{"compound": "hydroxylated α-Al₂O₃ (0001) facet with bridge-bonded OH at a surface concentration of 15.3/nm²", "system": "surface O atom (bonded to 2 Al, and to Ru of the adsorbate; accepting an H bond from O; 0.1 Å below the adsorbate-free surface's top heavy atom) beside the adsorbed product of the step O-H* + Ru(EtCp)2 → O-Ru(EtCp)* + EtCpH, surface concentration Γ = 0.73 nm⁻²", "method": "r2SCAN+rVV10", "remark": "the product may have lower forms", "distance from O to its nearest bonded Al neighbour [Å]": 1.77, "d_max(O–Al) [Å]": 1.84, "O–Ru bond length to the adsorbate [Å]": 2.06, "accepted H-bond length (H···acceptor, O donor) [Å]": 2.14}